Ba2IrO6 (space group Fm-3m, #225)
functional: PBEsol
E_form: -1.68 eV/atom

Ba3LaO4 (space group Pmn21, #31)
functional: r²SCAN
E_form: -2.84 eV/atom

Ru3Pt5 (space group P4/mmm, #123)
functional: vdW-DF2
remark: doubtful: it includes the strain energy of another functional's geometry
E_form: 0.19 eV/atom

YScIr (space group Pnma)
functional: MS-B86bl
remark: doubtful: it includes the strain energy of another functional's geometry
E_form: -0.73 eV/atom

Y3AuZn2 (space group P-3m1, #164)
functional: SevenNet-l3i5 (machine-learned potential)
E_form: -0.55 eV/atom

CaScHf2N4 (space group Imma, #74)
functional: MS0
remark: doubtful: it includes the strain energy of another functional's geometry
E_form: -1.79 eV/atom

ScPdIn2 (space group C2/m, #12)
functional: AM05
remark: doubtful: it includes the strain energy of another functional's geometry
E_form: -0.58 eV/atom

Sc3CuAg2Se6 (space group P-31m)
functional: LDA
remark: doubtful: it includes the strain energy of another functional's geometry
E_form: -1.05 eV/atom

Zn5In2Te6Se2 (space group Cm, #8)
functional: PBEsol
E_form: -0.40 eV/atom

Lu2MoO6 (space group I-42m, #121)
functional: mBEEF
remark: doubtful: it includes the strain energy of another functional's geometry
E_form: -3.14 eV/atom

Ag3PS3 (space group R3c, #161)
functional: AM05
remark: doubtful: it includes the strain energy of another functional's geometry
E_form: -0.04 eV/atom

Zr5RuCo4 (space group P4/mmm)
functional: HSE06
remark: doubtful: it includes the strain energy of another functional's geometry
E_form: -0.58 eV/atom

Mg6BiSbN (space group F-43m, #216)
functional: PBEsol
E_form: -0.39 eV/atom

antifluorite Mg2Ge
functional: PET-OMat-S (machine-learned potential)
E_form: -0.27 eV/atom
observed: formation enthalpy -115.2 kJ/mol (cubic, 298 K)

SrPt4Ga2 (space group P42/mnm, #136)
functional: r²SCAN
E_form: -0.81 eV/atom

Zr2Nb2CN (space group P4mm)
functional: LDA
E_form: -0.79 eV/atom